Calculated properties

HSE06 + transition-state theory with a kT/h prefactor run on a Ge dangling bond (backed by two Si and one Ge) near the interface of SiO2 on relaxed Si0.5Ge0.5(001), 0.5 Å into the Si0.5Ge0.5 from interface 2, total charge +1, reaction: Ge-H + H on an anion → bare Ge + H2 (remark: one path at one site in one model; this method missed its lab check) finished: lg(k_f/s⁻¹), ZPE-corrected, at 125 °C = 8.9, lg(k_f/s⁻¹), ZPE-corrected, at 400 °C = 10.8, log10 of the ZPE-corrected reverse rate constant in s⁻¹ at 125 °C = 9.8, log10 of the ZPE-corrected reverse rate constant in s⁻¹ at 400 °C = 11.3